WC run on ordered HgTe0.25Se0.5S0.25 in No. 111 (remark: doubtful: it includes the strain energy of another functional's geometry) finished: formation energy = -0.15 eV/atom
PET-OMat-S (machine-learned potential) run on Ag6GeCrS8 in No. 6 finished: formation energy = -0.23 eV/atom
GGA-PBE run on Ti3WO8 in P1 finished: formation energy = -2.66 eV/atom
GGA-PBEsol run on ε-FeSi in P213 finished: formation energy = -0.63 eV/atom [expt.: formation enthalpy = -80.4 kJ/mol, or -0.417 eV/atom (cubic)]
GGA-PBE run on YZrFe2Co2 in Imm2 finished: formation energy = -0.20 eV/atom
GGA-PBE run on In2O3 in Pbcn finished: formation energy = -1.54 eV/atom [expt.: In2O3 (Ia-3): formation enthalpy = -221.3 kcal/mol (298 K)]
PET-OMAD-S (machine-learned potential) run on AlAg in No. 221 finished: formation energy = 0.00 eV/atom
GGA-PBE run on delafossite AuAlO2 in No. 166 finished: formation energy = -1.89 eV/atom
PBE+D3(BJ) run on TaTe2 in No. 62 finished: formation energy = -0.34 eV/atom
GGA-PBEsol run on Hg2ZnTe3 in No. 5 finished: formation energy = -0.16 eV/atom
r2SCAN meta-GGA run on ordered PbZr0.5Hf0.5O3 in No. 160 (remark: doubtful: it includes the strain energy of another functional's geometry) finished: formation energy = -2.81 eV/atom
r2SCAN meta-GGA run on Zr2MoRu3Si3 in No. 38 finished: formation energy = -0.79 eV/atom